Computed values

Compound & Symmetry & Case & Functional & Result \\
\hline
NiCu$_3$ & - & slab cut parallel to the (001) plane, ~13 Å thick ({10-10} of the parent hexagonal lattice), outermost Cu replaced by Ag & GGA-PBEsol & mean nearest-neighbour (NN) spacing 2.477 Å; thickness between the outermost atoms 12.05 Å; substituent–host nearest-neighbor distance in the film 2.615 Å \\
Cd2Ge2PAs3 & C2 & - & mBJ & calculated largest gap near E$_F$ 0.848 eV; calculated gap between the highest occupied and lowest unoccupied levels 0.848 eV \\